reaction Si2H6* → 2 SiH3* on Si-terminated CoSi2(111) precovered with 0.7 iPr-dad per nm², 1.49 nm² cell, iPr-dad: 1,4-diisopropyl-1,4-diazabutadiene / rev-vdW-DF2 / Si-Si distance in the transition state (breaking bond) 2.59 Å / magnitude of the transition state's imaginary frequency (rigid slab) 170 cm-1 / net Bader charge on the adsorbate in the transition state -0.05 e / zero-point correction to the forward barrier -0.03 eV
elementary step Si3H8* → SiH3SiH2* + SiH3* on Ru/Si-terminated RuSi(110) in the CsCl structure, precovered with 14.4 Si nm⁻², supercell area of 0.97 nm² / rev-vdW-DF2 / Si-Si distance in the transition state (breaking bond) 2.63 Å / magnitude of the transition state's imaginary frequency (rigid slab) 164 cm-1 / net Bader charge on the adsorbate in the transition state 0.00 e / zero-point correction to the forward barrier -0.02 eV
bond scission Si3H8* → SiH3SiH2* + SiH3* on Si-terminated MnP-structure RhSi(011) (b < a < c) bearing 12.6 Si per nm², supercell area of 1.58 nm² / rev-vdW-DF2 (remark: the search may have missed a lower arrangement of the layer) / Si-Si distance in the transition state (breaking bond) 2.59 Å / magnitude of the transition state's imaginary frequency (rigid slab) 254 cm-1 / net Bader charge on the adsorbate in the transition state 0.01 e / zero-point correction to the forward barrier -0.07 eV